{"compound": "methylated amorphous SiO2 with 2.8 Si-CH3/nm² and 1.4 OH/nm² (model of SiOCH)", "system": "reaction O-H* + Ru(chd)(CO)3 → O-Ru(CO)3(chd·H)* (Ru(chd)(CO)3 = tricarbonyl(1,3-cyclohexadiene)ruthenium) at a full inhibitor layer of bis(dimethylamino)dimethylsilane (bound by SiMe2(NMe2)2 + H* → SiC4H12N* + C2H7N; 0.7 per nm²), A = 1.45 nm², P = 10 Pa", "method": "transition-state theory on HSE06-D3(BJ)//r2SCAN+rVV10", "remark": "not checked against measurements; from a constrained structure, not a true saddle; one patch of a glass that a learned potential made; the slab may have a lower form; with estimated vibrations", "log k (base 10, k in s⁻¹) for the surface reaction from the adsorbed state at 250 °C": -22.3}